Simulation summary

Crystal; Symmetry; System; Theory; Remark; Result
the aqueous cleavage of the Si-O bond of Si(OSiH3)3-OH (a cluster model of SiO2) by water (helped by F⁻); -; 3 further explicit waters, etchant at 1 mol/L, associative path; ωB97M-V/SMD//B3LYP-D4; this method missed its lab check; free energy of the product complex with respect to the isolated reactants at 25 °C 21.5 kJ mol⁻¹
As dangling bond backed by one each of As, Ga and In, with an OH group added, near the interface of Al2O3 on As-terminated In0.5Ga0.5As(001); -; in In0.5Ga0.5As, 1.3 Å from the lower As-terminated In0.5Ga0.5As(001)/Al2O3 interface (no. 2); HSE06; "one site in one model; the passivant doesn't stay bonded at the defect; the defect moves or rebonds away from this site; its depth differs with its charge; this method missed its lab check"; isotropic part of the 75As hyperfine tensor at the atom with the largest spin, charge state -1 907.1 MHz
single Fe atom inserted into an organosilicate glass network (SiCOH) with a 2:3 ratio of methyl groups to Si atoms; -; average of the lowest-energy sites of the cells; PBEsol on r²SCAN geometries; "not checked against measurements; the glass is a bond-switching model; an electronic state is unsure"; "(2+/+) level relative to the valence band maximum 1.67 eV; (+/0) level relative to the valence band maximum 3.32 eV"
Al1 Ni1; Pm-3m; defect complex of Mn_Al with off-centre C_Ni, CsCl-type structure, 108-site supercell, pair separation 3.78 Å, ideal site separation 4.75 Å, 1 shared host neighbour(s), C coordinated by 1 Ni and 4 Al; r²SCAN; -; "change in relaxation volume upon pair formation -0.1 Å3; maximum host-atom displacement 0.22 Å; Mn Bader charge 0.59 e; minimum Mn-Ni distance 2.43 Å; displacement of Mn from the ideal lattice site 0.03 Å; C Bader charge -2.40 e"
amorphous Al2O3 bearing F, in a rearranged configuration; -; one impact of a neutral 35 eV Ar atom, incidence angle 0° from the normal, aiming point displaced 0.1 Å from the centre of the widest gap between the outermost atoms, closest approach of the incident line 0.39 Å to Al 1.4 Å down and 1.55 Å to O 0.9 Å down from the top, substrate temperature 0 K, depths taken below the uppermost host atom, with negative values above it; r²SCAN molecular dynamics; "one trajectory, not a mean; a learned potential made the glass"; "projectile kinetic energy at 1 fs 35.03 eV; projectile kinetic energy at 6 fs 35.02 eV; projectile kinetic energy at 11 fs 34.56 eV; projectile kinetic energy at 16 fs 31.44 eV; projectile kinetic energy at 22.4 fs 10.23 eV; projectile kinetic energy at 43.4 fs 1.54 eV"
Si-H cleavage, SiH2(GeH3)-H cluster for SiGe, OH⁻ with N(CH3)4⁺, aqueous; -; 1 M pre-complexed etchant, +3 explicit H2O, associative route; ωB97M-V/SMD//B3LYP-D4; this method missed its lab check; "E_elec(RC) rel. to isolated reactants -22.9 kJ mol⁻¹; electronic energy of TS1 (Si–O bond formation) relative to the isolated reactants -17.2 kJ mol⁻¹; ΔE_elec of the first intermediate (adduct) vs. separated reactants -40.9 kJ mol⁻¹; electronic energy of the second saddle point (Si-H breaking) relative to the separated-reactant asymptote 17.4 kJ mol⁻¹; electronic energy of the bond-cleaved second intermediate (new substituent at the center) measured from the reactants at infinite separation -4.4 kJ mol⁻¹; electronic energy ΔE of the third TS (transfer of H) measured from the isolated reactants 5.9 kJ mol⁻¹"
tetragonal rutile SnO2; -; point defect S_O, charge +1, spin 1/2, about C2v symmetry, nucleus: Sn with 6 O at 2.03 to 2.07 Å, 4.84 Å from the atom with the most spin; DD-PBE0 on HSE06 geometries; this charge is never the stable one; Voronoi atomic spin population ρ 0.000 electrons
one adsorbed Ga atom on an Cu(100) substrate; -; -; RPBE; the same calculation in r2SCAN+rVV10 missed its lab check on metal adatoms; adatom adsorption energy, E_ads = E(slab+atom) − E(slab) − E(atom) -2.573 eV
pristine (010) surface of β-Ga2O3; -; ordered monolayer of C6H6O (R-OH → RO* + H*, R = phenyl, H* on a surface anion); rev-vdW-DF2; "this kind of calculation missed its lab check; at one density or more, includes a rearrangement of the surface"; molecular areal density of lowest energy per molecule (candidates 1.46, 2.91 and 4.37) 1.46 molecules/nm²
Al1 N1; -; (O_N + C_N) complex, charge +1, spin 1/2, about C1 symmetry, nucleus: Al with 2 N at 1.86 to 1.87 Å, 1 C at 1.91 Å and 1 O at 1.96 Å, 1.91 Å from the atom with the most spin; PBEsol on HSE06 geometries; -; "²⁷Al quadrupolar coupling constant 15.4 MHz; Voronoi atomic spin population ρ 0.004 electrons"
amorphous Ga-Zn oxide (Ga:Zn = 5:1); -; "O atom (bonded to 2 Ga and 1 Zn; to 2 Ga and 2 Zn without the defect; 3.10 Å from the defect) at an O vacancy (charge +2; the missing O was bonded to 2 Ga and 1 Zn; nearest metals Ga at 2.0 Å, Ga at 2.1 Å, Zn at 2.5 Å, Ga at 3.6 Å and Zn at 3.7 Å)"; HSE06 on r²SCAN geometries; "such values missed their lab check; a learned potential made the glass"; ¹⁷O quadrupole coupling constant (C_Q) 4.64 MHz
the aqueous cleavage of the Si-Si bond of SiF2-Si on an edge of a ten-atom cage cut from silicon and capped with H, as on a (100) face (a cluster model of silicon) by acid hydrolysis with H3O⁺; -; 3 further explicit waters, etchant at 1 mol/L, a second alternative to the lowest path found, direct path with no adduct; LC-ωPBE-D3(BJ)/SMD//B3LYP-D4; "this method missed its lab check; probably too high, as the hydronium must stay beside the bond"; largest free energy barrier at 25 °C measured from the reactants or any preceding minimum 154.6 kJ mol⁻¹
encounter complex in the gas-phase protolytic reaction of Al(C2H5)(OH)2 with H2O yielding Al(OH)3 and C2H6; -; S = 0; r²SCAN-D4//ωB97X-D3(BJ); not checked against measurements; ΔH_298 with respect to the isolated reactants -82.2 kJ mol⁻¹
amorphous In-Ga-Zn oxide (In:Ga:Zn = 4:1:1); -; "O atom (neighbours Ga at 1.83 Å (which has 4 O), Zn at 2.02 Å (4 O), In at 2.09 Å (5 O); 2.58 Å from the defect) at an O vacancy (charge +2; the missing O was bonded to 2 In, 1 Ga and 1 Zn; nearest metals Zn at 2.2 Å, Ga at 2.3 Å, In at 2.5 Å, In at 2.5 Å and Ga at 3.2 Å)"; HSE06 on r²SCAN geometries; "such values missed their lab check; a learned potential made the glass; includes a lasting rearrangement of the glass"; "¹⁷O quadrupole coupling constant (C_Q) 6.05 MHz; quadrupolar asymmetry 0.51"
a-HfO2/a-InGaZnO4 stack; -; model's 2 O atoms bonded to two Hf and one In in the amorphous HfO2 in a stack; PBEsol on HSE06 geometries; "atoms' shifts narrowly missed their lab check; one small model of the interface"; "site-averaged O 1s XPS binding energy shift from the mean peak position inside the amorphous HfO2 (initial-state approximation) -0.25 eV; lowest initial-state O 1s BE shift with respect to the average line position inside the a-HfO2 -0.44 eV; highest initial-state O 1s CLS from the average line in the interior of the amorphous HfO2 -0.06 eV"
Sr-substituted wurtzite Zn0.67Mg0.33O (16.7% cation-site substitution); -; stress-free, Zn24Mg16Sr8O48 SQS supercell, one configuration; HSE06; not checked against measurements; thickness-mode electromechanical coupling coefficient kt² 15.5 %